Calculated properties

1. BaYAgIn in Imm2: DFT (PBEsol) density 6.434 g/cm³, mean distance to the nearest neighbour 3.351 Å, mean distance from Ba to its 8 nearest neighbours 3.351 Å
2. Zr₅TaZn₄ (110) in P4/mmm, 7.1 Å thick film: BEEF-vdW (remark: doubtful: it includes the strain energy of another functional's geometry) surface energy 1.72 J/m²
3. MnTeMoO6 in P21212, sheet, 1 layer: HSE03 (remark: not the ground state) largest spin moment on one atom 4.389 μB
4. GaAl₆PAs₆ in R3m, neutral Al self-interstitial, 42 atoms per supercell, pure elements as reference: PBEsol+D3(BJ) (remark: doubtful: it includes the strain energy of another functional's geometry) formation energy 2.65 eV
5. V2IrC in R3m: HSEsol density of states within about 0.2 eV of the Fermi level 0.263 states/eV per atom, mean Fermi velocity 4.748 10⁵ m/s
6. TaV₂W₃ in P4/mmm, W-site Nb (next to 8 V and 6 W), substituted fraction x = 1/12: AM05 (remark: doubtful: it includes the strain energy of another functional's geometry) substitution energy 0.24 eV
7. CsClF₂ in Pnnm, neutral F vacancy, 32 atoms per supercell, pure elements as reference: PBEsol+D3(BJ) (remark: doubtful: it includes the strain energy of another functional's geometry) formation energy 2.57 eV
8. Sc2Sb in P4/nmm, (101) surface, 11.0 Å film: r²SCAN+SOC calculated band gap 0.00 eV
9. Sc₂CoGa in P4/mmm, Co-site Rh, substituted fraction x = 1/8: HSE12 density of states within about 0.4 eV of the Fermi level 0.307 states/eV per atom, spin polarisation near the Fermi level 20.21 %, net spin moment of the cell 8.13 μB, largest spin moment on one atom 1.830 μB
10. Ba8SnGe3P8 in P1: r2SCAN meta-GGA (remark: doubtful) hole mass (harmonic mean over directions) 1.112 m_e
11. ScPdZn4 in F-43m, neutral Zn vacancy, 24-atom cell: DFT (PBEsol) (remark: doubtful) density of states within about 0.4 eV of the Fermi level 0.593 states/eV per atom
12. LaPt2Zn3 in P6/mmm, Ag substituting for Zn, 1 in 18: r2SCAN meta-GGA (remark: doubtful) substitution energy 0.52 eV